DFT results

hybrid DFT (HSE06) predicts that the Hf<sub>Al</sub>–N<sub>i</sub> center in AlN (ground-state structure at each charge state q) (remark: not checked against measurements) has a transition level above valence band (+1/0) of 1.83 eV, a pressure coefficient of the transition level's height above the valence band (+1/0) of -3 meV/GPa and a pressure coefficient of the transition level's depth below the conduction band (+1/0) of 47 meV/GPa. DFT (r2SCAN) gives an O atom (bonded to 2 In and 1 Ga; 1.58 Å from the defect) at interstitial H (charge +1; as a hydroxyl; nearest metals Zn at 2.4 Å, Zn at 2.4 Å, In at 2.6 Å, Ga at 2.7 Å and In at 2.9 Å) in amorphous InGaZnO_x (In/Ga/Zn molar ratio 5/1/6) (remark: such values missed their lab check; a learned potential made the glass) a quadrupole coupling C_Q of ¹⁷O of 3.00 MHz and a field-gradient asymmetry η of 0.64. DFT (r2SCAN) gives β-Ga2O3 (C2/m) with Ta on 8.33% of the Ga sites (3.2×10²¹ cm⁻³) (periodic array of neutral dopants, site beside 6 O, at the undoped r2SCAN lattice, a competing form, moved to the site beside 4 O, site symmetry m) (remark: not checked against measurements) an energy relative to the preferred form with site symmetry m of 0.85 eV, a mean nearest-neighbor distance of Ta of 1.963 Å, a shortest nearest-neighbor distance of Ta of 1.854 Å, a longest nearest-neighbor distance of Ta of 2.056 Å and a displacement of Ta from the lattice site of 0.37 Å. DFT (r2SCAN) gives Sc on Si's site at the Si core of the 90° Shockley partial in SiC [F-43m] (Burgers vector 1/6⟨112⟩, line along ⟨110⟩, glide plane (111), core structure: glide set, with the double-period reconstruction, one defect per 12.3 Å of line) (remark: not checked against measurements) a transition level above the bulk valence band (+1/0, at the core) of 1.10 eV, a transition level above the bulk valence band (0/-1, at the core) of 1.51 eV and a transition level above the bulk valence band (0/-1, in the bulk) of 0.31 eV. TASK on r²SCAN+rVV10 geometries gives γ-InSe (R3m) with 3.12 % of the Se atoms substituted by Cl, i.e. 5.3×10²⁰ Cl per cm³ (bulk layered crystal, neutral periodic doping, site neighboring 3 In on the upper (+z) half of its layer, lattice not relaxed after doping (undoped r2SCAN+rVV10), without SOC) (remark: not checked against measurements) a dopant scattering potential for electrons (rms matrix element times cell volume, between states 0.94 Å⁻¹ apart and 0.76 eV from the band edge) of 63 eV Å³. DFT (PBEsol) gives the band of the O-H stretch of hydrogen-bonded OH bonded to Si (the lower in wavenumber of 2 such; one mode per cell) at the reacting site after the step O-SiMe3* + SiH(NMe2)3 → O-SiH(NMe2)2* + SiMe3(NMe2) (earlier: SiMe3(NMe2) binds at O-H and loses NMe2 as HNMe2) on α-cristobalite SiO2(101) with 4.9 single silanols per nm² (1.6 nm² cell) (remark: not checked against measurements; the product may have lower forms) an infrared intensity (per cell, field normal to the surface) of 840 km/mol. RPBE on r²SCAN geometries gives a recoiling Ga atom in GaSb [F-43m] (bonded to 4 Sb, 144-atom cell at 0 K, kicked about 3° off [111], 3° from pointing at a bonded neighbour, on a line that passes 0.1 Å from the Sb atom 2.6 Å ahead, one trajectory after a recoil of 14.3 eV) (remark: not checked against measurements) an energy stored in the relaxed damage of 3.14 eV. rev-vdW-DF2 gives the band of the wag of H bonded to B and Ru (the higher in wavenumber of 2 such; one mode per cell) at the reacting site after the step BH3 → BH2* + H* on bare (0001)-oriented Ru (cell area 1.0 nm²) (remark: such values missed their lab check in r2SCAN+rVV10; the product may have lower forms) a harmonic wavenumber of 609 cm-1. r²SCAN with HSE06 band edges gives Ir<sub>Al</sub> in InAlP<sub>2</sub> [P-4m2] (under the most favourable growth conditions for the dopant, Δμ_Ir = -1.21 eV and Δμ_Al = -0.86 eV relative to the elemental phases) (remark: not checked against measurements) a formation energy with Fermi level at valence band top (charge +2) of 1.74 eV, a formation energy with Fermi level at valence band top (charge -1) of 4.07 eV, a formation energy with Fermi level at valence band top (charge -2) of 6.13 eV and a formation energy with Fermi level at valence band top (charge -3) of 8.86 eV. r²SCAN on HSE06 geometries gives the Ca<sub>Y</sub>–Zr<sub>Y</sub> center in C-type Y<sub>2</sub>O<sub>3</sub> (charge -1, spin 1/2, on the Y site with 6 O at a mean 2.28 Å and the Y site with 6 O at a mean 2.28 Å, about C1 symmetry, nucleus: O with 1 Zr at 2.17 Å, 2 Y at 2.26 to 2.35 Å and 1 Ca at 2.44 Å, 2.17 Å from the atom with the most spin) a quadrupole coupling eQVzz/h of ¹⁷O of -1.44 MHz and a net spin on the atom (in its Voronoi cell) of 0.015 electrons. hybrid DFT (HSE06) gives P<sub>i</sub> in BiSbTe<sub>3</sub> [P2/m] (ordered alloy) (remark: a lower state may be missing; a charge may not be stable; a further charge may be stable; this method missed its lab check) a highest stable charge of 3 e and a lowest stable charge of -1 e. DFT (r2SCAN) predicts that vanadium on the Zn site in ZnO (spin-polarized, total moment 1 μB at charge state +2 and 2 μB at charge state +1) (remark: such barriers missed their lab check, and real ones can be far lower) has a classical capture barrier from the configuration-coordinate curves (hole capture at charge +1) of 0.00 eV. DFT (r2SCAN) predicts that Ge-doped GaSb (F-43m, 2.7×10²⁰ cm⁻³, 1.56% of Ga sites substituted) (neutral dopant repeated periodically, cell clamped at the dopant-free r2SCAN+rVV10 lattice, SO coupling ignored) (remark: the same calculation in HSE06 missed its lab check) has a rise of the absorption edge (undoped host with as many electrons in rigid bands) of 0.456 eV, an optical effective mass (undoped host with as many electrons in rigid bands) of 0.153 m_e and a unscreened plasma energy (undoped host with as many electrons in rigid bands) of 1.58 eV. B3LYP-D4/C-PCM with 12 explicit outer waters predicts that [Sn(C<sub>6</sub>H<sub>6</sub>O<sub>7</sub>)(H<sub>2</sub>O)<sub>2</sub>] in aqueous solution (square pyramidal, singlet, ligand bound by 1 alcohol OH and 2 carboxyl O, protonated at carboxyl O and coordinated alcohol O; ligand, in any protonation state: citrate) has a mean bond length from Sn to the ligand's carboxyl O of 2.248 Å, a mean bond length from Sn to the ligand's alcohol OH of 2.429 Å, a mean bond length from Sn to water of 2.578 Å, a number of hydrogen bonds donated to the outer waters of 4 and a number of hydrogen bonds accepted from the outer waters of 5. r²SCAN+rVV10 predicts that initially pristine α-Al<sub>2</sub>O<sub>3</sub>(1-102) after substitution of 2 Br for each of 0.8 O atoms per nm² (1.22 nm² surface cell) (remark: from a provisional projection) has a mean Br-Al ICOHP (added Br bonded to 1 Al) of -6.38 eV and a mean Br-Al bond order ICOBI (added Br bonded to 1 Al) of 0.80. DFT (r2SCAN) predicts that an O atom (bonded to 1 In, 1 Ga and 1 Zn; 2.78 Å from the defect) at an O vacancy with one H 3.4 Å away (charge -1; as H on metal; the missing O was bonded to 3 In and 1 Ga; the metals nearest to the vacant site are Ga at 1.5 Å, Zn at 1.9 Å, Ga at 2.2 Å, Zn at 3.2 Å and Ga at 3.3 Å) in amorphous InGaZnO4 (remark: not checked against measurements; a learned potential made the glass; metals trap two of the electrons, and in HSE06 such forms are almost never as stable as charge +1; without the cell's charged background, about 0.2 eV higher per unit of positive charge; with the core hole its sign may differ) has an initial-state O 1s binding-energy shift (relative to its element's mean in the defect-free film) of -0.45 eV and an initial-state O 1s binding-energy shift (relative to the same atom without the defect) of -0.12 eV. RPBE//rev-vdW-DF2 gives a CH<sub>2</sub>CCHCCH surface species on ScSi(010) with Sc and Si in the topmost layer (axis lengths c < a < b) (remark: the same calculation in rev-vdW-DF2 missed its lab check on binding energies) a harmonic free energy of adsorption at 10 Pa (200 °C) of -0.83 eV, a harmonic free energy of adsorption at 10 Pa (300 °C) of -0.52 eV and a harmonic free energy of adsorption at 10 Pa (400 °C) of -0.21 eV. hybrid DFT (HSE06) predicts that a C dangling bond (backed by three C, a C on a Si site of the top layer) near the interface of SiO2 on the polar faces of 4H-SiC (model 4) (0.9 Å into the 4H-SiC from interface 1, the Si face, (0001), of 4H-SiC against SiO2, total charge -1, reaction: C-H → bare C + H in a nearby bond) (remark: one path at one site in one model; the bonds that change differ from those named; this method missed its lab check) has an energy of the transition state relative to the neutral passivated site alone and an electron at the conduction edge of 4H-SiC of 5.01 eV. harmonic transition-state theory on rev-vdW-DF2 gives the reaction Hf(HN(CH3)2)(N(CH3)2)3(NH2)* → Hf(N(CH3)2)3(NH2)* + HN(CH3)2* on Hf/N-terminated HfN(100) (remark: this method missed its lab check on barriers) a log10 of the forward rate constant in s⁻¹ (200 °C) of 5.5, a log10 of the forward rate constant in s⁻¹ (300 °C) of 6.8, a log10 of the forward rate constant in s⁻¹ (400 °C) of 7.7 and a log10 of the backward rate constant in s⁻¹ (300 °C, per site at unit coverages) of -0.9. DFT (r2SCAN) gives an O atom (neighbours Ga at 1.86 Å (which has 5 O), Ga at 1.88 Å (4 O), Zn at 2.03 Å (5 O); 3.64 Å from the defect) at interstitial H (charge -1; as H on metal; nearest metals Zn at 1.6 Å, Zn at 1.8 Å, Ga at 3.1 Å, Ga at 3.2 Å and Zn at 3.3 Å) in amorphous gallium zinc oxide with an atomic Ga:Zn ratio of 1:1 (remark: not checked against measurements; a learned potential made the glass; usually not the lowest form at this charge; without the cell's charged background, about 0.2 eV higher per unit of positive charge; with the core hole its sign may differ) an initial-state O 1s binding-energy shift (relative to its element's mean in the defect-free film) of -0.56 eV and an initial-state O 1s binding-energy shift (relative to the same atom without the defect) of -0.56 eV. HSE06 on r²SCAN geometries predicts that a Ga atom (bonded to 4 O; 2.53 Å from the defect) at interstitial H (charge -1; as a hydroxyl; nearest metals Ga at 2.2 Å, Ga at 2.5 Å, Zn at 2.6 Å, Zn at 2.6 Å and Zn at 2.9 Å) in amorphous gallium zinc oxide with an atomic Ga:Zn ratio of 1:5 (remark: such values missed their lab check; a learned potential made the glass; it may ionize in a larger cell; metals trap two of the electrons, and in HSE06 such forms are almost never as stable as charge +1) has a quadrupole coupling C_Q of ⁷¹Ga of -19.2 MHz. HSE06 on r²SCAN+rVV10 geometries predicts that non-polar orthorhombic (Pbcn) HfO2 with Al on 3.12% of the cation sites and P on 3.12% of the cation sites (stress-free, one quasi-random Hf30AlPO64 cell) (remark: not checked against measurements; a more distorted form of the stress-free polar phase is lower) has a highest filled level relative to the polar Pca21 phase's (aligned at the anions) of -0.34 eV and a lowest empty level relative to the polar Pca21 phase's (aligned at the anions) of -0.31 eV. DFT (r2SCAN) predicts that Pd<sub>Al</sub> in YAG (Y<sub>3</sub>Al<sub>5</sub>O<sub>12</sub>) [Ia-3d] (16a site, CN = 6 (O), d<sub>avg</sub> = 1.92 Å) has a Bader charge of the Pd atom (defect charge +1) of 1.56 e, a Bader charge of the Pd atom (defect charge 0) of 1.31 e, a Bader charge of the Pd atom (defect charge -1) of 1.04 e, a Bader charge of the Pd atom (defect charge -2) of 0.56 e and a Bader charge of the Pd atom (defect charge -3) of -0.11 e. PBEsol on r²SCAN+rVV10 geometries gives perovskite BaZrO<sub>3</sub> with 1 Y and 1 Nb both substituting for Zr per 8 formula units (most favorable arrangement found, cell and ions relaxed, space group P4/m, referred to pseudo-cubic axes a ≤ b ≤ c) (remark: not checked against measurements) a mean Born effective charge of Nb along a of 7.38 e, a mean Born effective charge of Nb along b of 7.38 e, a mean Born effective charge of Nb along c of 6.84 e, a mean Born effective charge of Y along a of 4.62 e, a mean Born effective charge of Y along b of 4.62 e and a mean Born effective charge of Y along c of 4.73 e.